Within HSE06 hybrid DFT, the (100) surface of Nb2PdSi2 (P4/mbm) (9.6 Å film) is found to have a N(E) within ~0.2 eV of E_F of 0.550 states/eV per atom.

Within WC, a Sn_As center in Pt5GaAs (P4/mmm, No. 123) (1 out of 4) (remark: doubtful: it includes the strain energy of another functional's geometry) is found to have a ΔE_sub of 0.1 eV.

Within LDA+U, a Ni_Ge center in cadmium germanium diphosphide chalcopyrite (1 out of 8) is found to have a total spin magnetic moment of the cell of 2 μ_B and a largest single-site spin moment (m_max) of 0.787 μ_B.

Within MS-B86bl, an Ar_i^0 center in CsAgZrF6 (P312, No. 149) (cell size N_atoms = 27) is found to have a calculated largest eigenvalue gap in the neighborhood of the Fermi level of 3.936 eV and a calculated E_gap (HOMO-LUMO) of 3.936 eV.

A V_Al^0 center (site 6 of 7) in Al7P3As4 (P1, No. 1) (cell size N_atoms = 28) was studied in GGA-PBEsol (remark: doubtful), where its calculated largest eigenvalue gap in the neighborhood of the Fermi level equals 0.956 eV.

A V_Se^0 center (site 2 of 2) in PbCd2Se3 (C2/c, No. 15) (relative to the pure elements, supercell of 36 atoms) was studied in r²SCAN+SOC (remark: doubtful: it includes the strain energy of another functional's geometry), where its ΔE_f equals 2.4 eV.

Within r2SCAN meta-GGA, the (101) surface of Hf5RhSb2 (I4/mcm) (12.2 Å film) is found to have a work function φ of 3.8 eV.

Within SevenNet-l3i5 (machine-learned potential), a Ga_Sn center in Cu4ZnSn (F-43m, No. 216) (1 out of 4) is found to have a ΔE_sub of 0.0 eV.